Computed values

At the r2SCAN+rVV10 level, Au6 cluster adsorbed on clean TiC(100) (minimum-energy piled-up or vertical arrangement) shows a shortest Au-Au distance in the cluster of 2.63 Å, a distance to the nearest surface C atom of 2.07 Å, a cluster charge by Bader (QTAIM) partitioning of -0.64 e, a cluster net spin magnetic moment from Hirshfeld analysis of 0.0 Bohr magnetons and an energy to detach the cluster from the support with its shape held frozen (positive if bound) of 9.06 eV.
At the r2SCAN+rVV10 level, Ru(0001)-supported Au4 cluster (minimum-energy piled-up or vertical arrangement) (remark: the program warned about an electronic state) shows a shortest Au-Au distance in the cluster of 2.69 Å, a distance to the nearest surface Ru atom of 2.63 Å, a cluster charge by Bader (QTAIM) partitioning of -0.72 e, a cluster net spin magnetic moment from Hirshfeld analysis of 0.0 Bohr magnetons and an energy to detach the cluster from the support with its shape held frozen (positive if bound) of 9.22 eV.
According to r2SCAN+rVV10, Ag(111)-supported Au5 cluster (minimum-energy piled-up or vertical arrangement) has a shortest Au-Au distance in the cluster of 2.72 Å, a distance to the nearest surface Ag atom of 2.72 Å, a cluster charge by Bader (QTAIM) partitioning of -0.82 e, a cluster net spin magnetic moment from Hirshfeld analysis of 0.0 Bohr magnetons and an energy to detach the cluster from the support with its shape held frozen (positive if bound) of 8.32 eV.
At the r2SCAN+rVV10 level, a 3-atom Au cluster on bare Si(100), with buckled dimers (p(2×2)) (lowest heaped or upright form) shows a shortest Au-Au distance in the cluster of 2.60 Å, a distance to the nearest surface Si atom of 2.28 Å, a cluster charge by Bader (QTAIM) partitioning of -1.18 e, a cluster net spin magnetic moment from Hirshfeld analysis of 0.0 Bohr magnetons and an energy to detach the cluster from the support with its shape held frozen (positive if bound) of 5.93 eV.
At the r2SCAN+rVV10 level, Au_5 on NH-terminated TiN(111), NH filling every site of the next N layer (energetically preferred flat adsorption geometry) (remark: an idealized termination) shows a shortest Au-Au distance in the cluster of 2.58 Å, a distance to the nearest surface H atom of 2.47 Å, a cluster charge by Bader (QTAIM) partitioning of -0.64 e, a cluster net spin magnetic moment from Hirshfeld analysis of 0.0 Bohr magnetons and an energy to detach the cluster from the support with its shape held frozen (positive if bound) of 2.74 eV.
At the PBEsol level, a 4-atom Au cluster on θ-TaN(0001) terminated by one monolayer of NH in the next N positions (minimum-energy piled-up or vertical arrangement) (remark: an idealized termination) shows a shortest Au-Au distance in the cluster of 2.52 Å, a distance to the nearest surface N atom of 2.09 Å, a cluster charge by Bader (QTAIM) partitioning of -0.27 e, a cluster net spin magnetic moment from Hirshfeld analysis of 0.0 Bohr magnetons and an energy to detach the cluster from the support with its shape held frozen (positive if bound) of 1.87 eV.
According to r2SCAN+rVV10, Au3 cluster adsorbed on clean GaN(10-10) (energetically preferred flat adsorption geometry) (remark: the flat form isn't level) has a shortest Au-Au distance in the cluster of 2.58 Å, a distance to the nearest surface N atom of 2.10 Å, a cluster charge by Bader (QTAIM) partitioning of -0.32 e, a cluster net spin magnetic moment from Hirshfeld analysis of 0.5 Bohr magnetons and an energy to detach the cluster from the support with its shape held frozen (positive if bound) of 5.20 eV.
At the r2SCAN+rVV10 level, the Au_5 cluster on the clean wurtzite ZnO(10-10) surface (minimum-energy piled-up or vertical arrangement) shows a shortest Au-Au distance in the cluster of 2.54 Å, a distance to the nearest surface O atom of 2.08 Å, a cluster charge by Bader (QTAIM) partitioning of -0.07 e, a cluster net spin magnetic moment from Hirshfeld analysis of 0.5 Bohr magnetons and an energy to detach the cluster from the support with its shape held frozen (positive if bound) of 5.46 eV.
According to r2SCAN+rVV10, an Au cluster (n = 3) deposited on α-cristobalite SiO2(101) with 4.9 Q³ (single) silanols per nm² (minimum-energy piled-up or vertical arrangement) has a shortest Au-Au distance in the cluster of 2.60 Å, a distance to the nearest surface O atom of 2.18 Å, a cluster charge by Bader (QTAIM) partitioning of -0.02 e, a cluster net spin magnetic moment from Hirshfeld analysis of 0.9 Bohr magnetons and an energy to detach the cluster from the support with its shape held frozen (positive if bound) of 1.53 eV.
At the r2SCAN+rVV10 level, a 2-atom Au cluster on bare GaAs(110) (lowest flat-lying form) shows a shortest Au-Au distance in the cluster of 2.75 Å, a distance to the nearest surface Ga atom of 2.48 Å, a cluster charge by Bader (QTAIM) partitioning of -0.52 e, a cluster net spin magnetic moment from Hirshfeld analysis of 0.0 Bohr magnetons and an energy to detach the cluster from the support with its shape held frozen (positive if bound) of 3.76 eV.
At the r2SCAN+rVV10 level, a 3-atom Au cluster on bare TaC(100) (lowest heaped or upright form) shows a shortest Au-Au distance in the cluster of 2.60 Å, a distance to the nearest surface C atom of 2.19 Å, a cluster charge by Bader (QTAIM) partitioning of -0.80 e, a cluster net spin magnetic moment from Hirshfeld analysis of 0.0 Bohr magnetons and an energy to detach the cluster from the support with its shape held frozen (positive if bound) of 5.03 eV.
At the r2SCAN+rVV10 level, Pt(111)-supported Au2 cluster (energetically preferred flat adsorption geometry) (remark: the program warned about an electronic state) shows a shortest Au-Au distance in the cluster of 2.75 Å, a distance to the nearest surface Pt atom of 2.67 Å, a cluster charge by Bader (QTAIM) partitioning of 0.01 e, a cluster net spin magnetic moment from Hirshfeld analysis of 0.0 Bohr magnetons and an energy to detach the cluster from the support with its shape held frozen (positive if bound) of 4.74 eV.